Computed values

formula  space group  theory  computed band gap [eV]
LuScNb₂Si₂  P4mm  PBEsol+DMFT  0.0